Simulation summary

The (11-20) surface of Ti4InGeN2 (space group P-6m2) (4.5 Å film) was studied in hybrid DFT (HSE06) (remark: doubtful: it includes the strain energy of another functional's geometry), where its surface energy equals 1.9 J/m2.
The (110) surface of CdGaNO (space group Pca21) (8.9 Å film) was studied in hybrid DFT (HSE06), where its surface energy equals 1.5 J/m2.
Within optPBE-vdW, the (001) surface of B20 NiSi (space group P213) (4.5 Å film) is found to have a surface energy of 1.0 J/m2.
Within HISS, the (010) surface of Mn2Co3Si (space group Cmmm) (6.0 Å film) (remark: doubtful: it includes the strain energy of another functional's geometry) is found to have a surface energy of 1.5 J/m2.